When Nb2Pd8Ge (Immm) is calculated with r2SCAN meta-GGA, the per-atom electron population of the occupied Nb(4d) states is 4.0, the barycentre of the filled part of the Nb 4d band referenced to the Fermi energy is -3.09 eV, the per-atom electron population of the occupied Pd(4d) states is 9.2, the barycentre of the filled part of the Pd 4d band referenced to the Fermi energy is -3.61 eV, the per-atom electron population of the occupied Ge(4s) states is 1.4 and the barycentre of the filled part of the Ge 4s band referenced to the Fermi energy is -9.93 eV.
When Na-ordered gamma-NaCo2O4 is calculated with r2SCAN+U shifted to the HSE06 gap, the long-wavelength refractive index is 2.37, the high-frequency dielectric constant is 5.63, the index of refraction n for 589 nm light is 2.63, the birefringence in the long-wavelength limit is 0.481, the birefringence at 589 nm is 0.691 and the threshold energy for direct absorption of 1 per micrometer is 2.41 eV.
When BaHgSiSe4 (Ama2) is calculated with r2SCAN+rVV10, the avg. Bader vol. (Ba) is 27.8 Å³, the avg. Bader vol. (Hg) is 26.0 Å³, the avg. Bader vol. (Si) is 8.2 Å³ and the avg. Bader vol. (Se) is 35.1 Å³.
We ran r2SCAN meta-GGA on Hf5Ru4Au (P4/mmm) and found that its volume per atom is 17 Å³/atom.
We ran r2SCAN meta-GGA on Ni12PtSb3 (P4/mmm) and found that its magnetic moment per atom is 0.1 Bohr magnetons per atom.
When Li6Au5Cd (Immm) is calculated with r2SCAN meta-GGA, the closest Li–Au contact distance is 2.63 angstrom and the closest Li–Cd contact distance is 2.78 angstrom.
We ran r2SCAN meta-GGA on Zr2NiAl (P-1) and found that its electronic DOS at the Fermi energy is 0.72 per eV per atom.
When Ta2TeSe3 (P-6m2) is calculated with r2SCAN+rVV10, the electronic density of states N(E_F) with SO coupling is 0.60 per eV per atom.
When ZrTa3Fe8 (R3m) is calculated with r2SCAN meta-GGA, the electronic DOS at the Fermi energy is 0.87 per eV per atom.
When Sr3PdCu (P21/m) is calculated with r2SCAN meta-GGA, the volume per atom is 33 Å³/atom.
When MgPd12In3 (P4/mmm) is calculated with r2SCAN meta-GGA, the closest Mg–Pd contact distance is 2.78 angstrom, the closest Pd–Pd contact distance is 2.78 angstrom and the closest Pd–In contact distance is 2.82 angstrom.
We ran r2SCAN+rVV10 on Mn2CrVTe6 (R3) and found that its avg. Bader vol. (Mn) is 12.7 Å³, its avg. Bader vol. (Cr) is 12.5 Å³, its avg. Bader vol. (V) is 12.4 Å³ and its avg. Bader vol. (Te) is 34.1 Å³.